1. O-site Cl in amorphous Ga-Zn mixed oxide ([Ga]:[Zn] = 1:1): DFT (r2SCAN) (remark: a learned potential made the glass; not checked against measurements; a lower hop is often missed; one hop doesn't show how mobile it is) site-to-site σ of the lowest single-hop barrier, Cl moving in charge state +1 0.54 eV
2. amorphous indium gallium zinc oxide (In:Ga:Zn = 10:1:1 in atomic ratio) with interstitial oxygen: HSE06 (relaxed in HSE06) (remark: a learned potential made the glass; not checked against measurements; it may sooner change its charge at most sites; a lower hop is often missed) standard deviation over sites of the lowest single-hop barrier (charge 0, the O-O bond passes to another pair of O) 0.34 eV